compound  symmetry  system  theory  remark  multivalley density of states effective mass (300 K) [m_0]  effective DOS at room temperature [×10¹⁹ per cm³]  modelled thermoelectric power at 1 × 10¹⁸ carriers/cm³ and 300 K [μV K⁻¹]  modeled maximum power factor at room temperature [μW/(cm K²)]  high-frequency dielectric constant ε∞  total dielectric constant (electronic + ionic)
ordered Hf₀.₅Zr₀.₅O₂  #65  n-type carriers  PBEsol on HSE06 bands + SOC  The power factor isn't converged with the carriers' mesh of wavevectors  1.9  6.7  -540  13  4.20  33.8